Calculated properties

Task: estimate the r2SCAN+U result for Sr2YCoO5 (P21/c, No. 14).
Answer: site magnetic moment (max.) 2.78 μ_B, μ_0M 0.00 T and energy change from FM to the most stable non-FM ordering -3 meV per magnetic atom

Q: What does DFT-r2SCAN give for YIn3O6 (P21/c, No. 14)?
A: The computed E_gap is 2.66 eV.

Task: estimate the r2SCAN+rVV10 result for PdGeAs2 (P-3m1, No. 164).
Answer: mean atomic volume 18.9 Å³ per atom

Q: What does DFT-r2SCAN give for Mn3FeAl11 (P1, No. 1)?
A: The net magnetization is 0.18 Bohr magnetons per atom.

Q: What does DFT-r2SCAN give for KAl2SbO6 (C2/m, No. 12)?
A: The mean atomic volume is 12.3 Å³ per atom.

Q: What does r2SCAN+rVV10 give for Sn2GeAs4 (P1, No. 1)?
A: The E_f is 0.00 eV atom⁻¹.

Task: estimate the r2SCAN+rVV10 result for Al2MoSe4 (P1, No. 1).
Answer: computed minimum direct band gap 1.01 eV

Task: estimate the DFT-HSE06 result for MnAl2VSe5 (Pm, No. 6).
Answer: computed minimum direct band gap 1.48 eV